## Pb3Zr2O7 (I4/mmm)
mBJ results
m_e*: 0.50 m_e

## InGaAl2N4 (P-6m2), under an applied pressure of 2 GPa
PBEsol results
m_e*: 0.18 m_e

## SnSi3O8 (P3)
PBEsol results
m_e*: 0.75 m_e

## BaSrTi2O6 (Fm-3m)
PBEsol results
m_e*: 0.56 m_e

## W4S7Se (P3m1), (0001) plane strained biaxially by -0.5%
GFN1-xTB (tight binding) results
remark: doubtful
m_e*: 0.63 m_e

## Mg2GeO4 (Fd-3m), (110) plane strained biaxially by -1%
PBEsol results
m_e*: 0.33 m_e

## SnGeSiN4 (Pm), +0.5% axial strain in the [100] direction
PBEsol results
m_e*: 0.28 m_e

## Sr2TiSnO6 (P4/mmm)
PBE results
remark: doubtful
m_e*: 0.68 m_e

## BaSrCaMgGe2O8 (P3m1)
PBE results
m_e*: 0.39 m_e

## Na4SnO4 (P-1)
PBE results
m_e*: 0.38 m_e

## SrCaTi2O6 (Cmcm), (001) plane strained biaxially by +2%
PW91 results
remark: doubtful
m_e*: 0.74 m_e

## YSc2Al3N6 (C2/m)
PBEsol results
remark: doubtful
m_e*: 0.22 m_e

## Pb2HfZrO6 (P4/mmm)
PBE results
remark: doubtful
m_e*: 0.27 m_e

## LaGd3O6 (Pm)
PBE results
remark: doubtful
m_e*: 5.49 m_e

## wurtzite AlSb (P63mc), +2.25% biaxial strain in the (0001) plane, other dimensions held
PBE+D3 results
m_e*: 0.15 m_e
lab value: unstrained AlSb (F-43m): electron mass 0.3 m_e (approximate)

## CdZn4S5 (R3m), +2% axial strain in the [0001] direction
LDA results
m_e*: 0.16 m_e